Benchmark for barium hexaferrite (BaFe12O19)

Lattice constant c
- calculated, r2SCAN+U: 23.18 Å
- calculated, HSE: 23.17 Å
- calculated, LAK: 23.35 Å
- calculated, LDA: 21.93 Å
- calculated, BLYP: 23.58 Å
- calculated, GGA-PBEsol: 22.16 Å
- calculated, r2SCAN+D4: 23.09 Å
- calculated, RPBE: 23.62 Å
- calculated, r2SCAN+rVV10: 23.03 Å
- calculated, MS2: 21.6 Å
- calculated, PBE0: 23.16 Å
- calculated, r2SCANh: 23.1 Å
- calculated, GGA-PBE: 23.25 Å
- calculated, r²SCAN: 23.11 Å
- expt.: 23 Å (M-type hexaferrite)
- expt.: 23.2 Å (magnetoplumbite, M, 298 K)
- expt.: 23.22 Å